Computed values

According to ωB97M-V/SMD//B3LYP-D4, the Si–N bond-breaking reaction between HF2⁻ and a cluster mimicking silicon nitride (SiF3-N(SiH3)2) under aqueous conditions (no further explicit waters, etchant at 1 mol/L, associative path) (remark: this method missed its lab check; the change with temperature is unreliable; with so few waters the barrier may be far off; ωB97M-V's Si-N barriers are far below those from measured etch rates) has a Gibbs free energy barrier at 80 °C (largest rise from the reactants or any preceding minimum) of 53.3 kJ/mol and a log10 k (Eyring, per bond, k in s⁻¹, 80 °C, 1 M etchant) of 5.0.
At the ωB97M-V/SMD//B3LYP-D4 level, the aqueous cleavage of the Si-N bond of SiF3-N(SiH3)2 (a cluster model of silicon nitride) by NH2OH (by its O) (3 further explicit waters, etchant at 1 mol/L, associative path) (remark: this method missed its lab check; the change with temperature is unreliable; ωB97M-V's Si-N barriers are far below those from measured etch rates) shows a ΔG‡ at 80 °C (maximum rise in G from the reactants or any prior on- or off-path minimum) of 57.4 kJ/mol.
According to ωB97M-V/SMD//B3LYP-D4, HF-mediated Si–N bond scission in the SiBN model cluster Si(NH2)3-NHBH2 in water (associative pathway, 3 additional explicit waters, etchant concentration 1 mol/L) (remark: this method missed its lab check; the change with temperature is unreliable; probably overstates the barrier, as another protonated group would leave first; ωB97M-V's Si-N barriers are far below those from measured etch rates) has a Gibbs free energy barrier at 80 °C (largest rise from the reactants or any preceding minimum) of 93.4 kJ/mol and a log10 k (Eyring, per bond, k in s⁻¹, 80 °C, 1 M etchant) of -1.0.
According to ωB97M-V/SMD//B3LYP-D4, In–O bond cleavage in In(OH)2(H2O)-OIn(OH)2(H2O) (a cluster model of In2O3) by F⁻ in aqueous solution (3 extra explicit H2O, [etchant] = 1 M, incoming ligand coordinates to the metal first) (remark: this method missed its lab check; the change with temperature is unreliable; the metal has fewer neighbors than in many solids, so may react far more easily than its film; the metal may hold too few waters; ωB97M-V's barriers on metals are below measured ones; forms with a further bridge, which can be much lower, were left out) has a Gibbs free energy barrier at 80 °C (largest rise from the reactants or any preceding minimum) of 39.2 kJ/mol and a log10 k (Eyring, per bond, k in s⁻¹, 80 °C, 1 M etchant) of 7.1.